Calculated properties

* rubidium tetrathiotungstate (Rb2WS4) (space group Pnma), (001) slab, outermost layer Rb, subsurface 2 S, from the bulk band edges: HSE06 hybrid DFT ionisation energy 5.5 eV
* Zr5ZnSn0.667Sb2.333 (space group P6_3/mcm), random-alloy phase: r2SCAN meta-GGA atomic volume 21 Å³ per atom
* NixMg1−xO (x = 0.375) (space group Fm-3m), random-alloy phase: r2SCAN+U enthalpy of mixing -6.6 meV/atom, regular-solution coefficient of the mixing energy -0.056 eV per shared site, density 4.79 g cm⁻³, relative excess volume V^E/V_Vegard -0.1 %
* Sr2AgAuO4 (space group C2/m), (110) surface, ending in half a plane of SrAg over O, from the bulk band edges: HSE06 hybrid DFT electron affinity 0.5 eV
* antiperovskite Y3SnC, (111) slab, outermost layer a half-occupied layer of C, subsurface Y3Sn: r2SCAN meta-GGA work function Φ 3.9 eV
* copper(I) oxide (Cu2O) (space group Pn-3m), substitutional Mg on the Cu site paired with a missing O atom (Mg_Cu–v_O): r2SCAN meta-GGA (remark: Mg_Cu–v_O(+1) has rearranged away from the named sites) binding energy ((Mg_Cu-v_O) (q = +1) formed from Mg_Cu (q = +1) + v_O (q = 0), positive = bound) 0.28 eV
* Li8PbO6 (space group R-3), Pb vacancy: r2SCAN with HSE06 band edges (remark: further charges may be stable) transition level (3-/4-) above E_v 3.08 eV, transition level (3-/4-) below E_c 1.01 eV
* aluminum iodate (Al(IO3)3) (space group P6_3), (11-20) slab, outermost layer O, subsurface IO, a half-occupied layer of O, O, 2 I, a half-occupied layer of O, O, O and O, from the bulk band edges: HSE06 hybrid DFT electron affinity 4.3 eV